SiSSe in P3m1, trigonal; PBE+D3(BJ); electron effective mass m* 0.32 mₑ
HfSSe in P2_1/m, monoclinic, 2D slab, 1L; r2SCAN+D3(BJ) (remark: doubtful); electron effective mass m* 0.41 mₑ
monoclinic GeP in C2/m, sheet, 1 layer; r2SCAN+D3(BJ) (remark: doubtful); electron effective mass m* 0.26 mₑ
ordered In0.25Ga0.25Al0.5P in Pm, monoclinic; PBEsol; electron effective mass m* 0.26 mₑ
ordered Sn0.2Si0.3Ge0.5C in C2, monoclinic; GFN1-xTB (tight binding); electron effective mass m* 0.47 mₑ
Ba4Sn3PbS8 (barium tin lead sulfide) in P1, triclinic; LDA; electron effective mass m* 0.32 mₑ
rhombohedral perovskite CsGeI3; PBEsol; electron effective mass m* 0.19 mₑ
Bi2O2IBr in Pmn21; PBEsol; electron effective mass m* 0.57 mₑ
In2GaB3Al2P8 in Pm, monoclinic; SCAN; electron effective mass m* 0.49 mₑ
ScIn2N3 (scandium indium nitride) in Immm, orthorhombic; r2SCAN; electron effective mass m* 0.15 mₑ
CaMgH4 (calcium magnesium hydride) in P2_1/m, monoclinic; PBE+D4; electron effective mass m* 0.78 mₑ
Cd3Br4Cl2 in P-1, triclinic; LDA (VWN); electron effective mass m* 0.27 mₑ
NbSeSBr2 in C2/m, monoclinic; PBE+D3(BJ); electron effective mass m* 1.53 mₑ
Rb2CaSnCl5Br in Amm2, orthorhombic; PBEsol (remark: doubtful); electron effective mass m* 0.46 mₑ
Ga2TeSe in R3m, sheet, 3 layers; PBE+D3(BJ); electron effective mass m* 0.14 mₑ
Cd2Hg2MgZnTe6 in C2, monoclinic; PBEsol (remark: doubtful: it relaxed to a cell whose proportions differ from the given one's by over 8%); electron effective mass m* 0.04 mₑ